{"compound": "AgP2", "space_group": "P21/c", "method": "DFT-r2SCAN", "vibrational Helmholtz free energy at 50 K [meV atom⁻¹]": 42, "vibrational Helmholtz free energy at 100 K [meV atom⁻¹]": 38, "vibrational Helmholtz free energy at 200 K [meV atom⁻¹]": 20, "vibrational Helmholtz free energy at 298 K [meV atom⁻¹]": -7, "vibrational Helmholtz free energy at 600 K [meV atom⁻¹]": -130, "vibrational Helmholtz free energy at 1000 K [meV atom⁻¹]": -352}
{"compound": "Cs4Ga2Se5", "space_group": "P-1", "method": "r2SCAN+rVV10", "vibrational Helmholtz free energy at 50 K [meV atom⁻¹]": 18, "vibrational Helmholtz free energy at 100 K [meV atom⁻¹]": 9, "vibrational Helmholtz free energy at 200 K [meV atom⁻¹]": -24, "vibrational Helmholtz free energy at 298 K [meV atom⁻¹]": -68, "vibrational Helmholtz free energy at 600 K [meV atom⁻¹]": -248, "vibrational Helmholtz free energy at 1000 K [meV atom⁻¹]": -545}
{"compound": "CaZn2(O2)(PO4)2", "space_group": "C2/c", "method": "DFT-r2SCAN", "vibrational Helmholtz free energy at 50 K [meV atom⁻¹]": 82, "vibrational Helmholtz free energy at 100 K [meV atom⁻¹]": 79, "vibrational Helmholtz free energy at 200 K [meV atom⁻¹]": 67, "vibrational Helmholtz free energy at 298 K [meV atom⁻¹]": 48, "vibrational Helmholtz free energy at 600 K [meV atom⁻¹]": -43, "vibrational Helmholtz free energy at 1000 K [meV atom⁻¹]": -216}
{"compound": "CsBiO2", "space_group": "C2/c", "method": "DFT-r2SCAN", "vibrational Helmholtz free energy at 50 K [meV atom⁻¹]": 38, "vibrational Helmholtz free energy at 100 K [meV atom⁻¹]": 32, "vibrational Helmholtz free energy at 200 K [meV atom⁻¹]": 9, "vibrational Helmholtz free energy at 298 K [meV atom⁻¹]": -24, "vibrational Helmholtz free energy at 600 K [meV atom⁻¹]": -165, "vibrational Helmholtz free energy at 1000 K [meV atom⁻¹]": -411}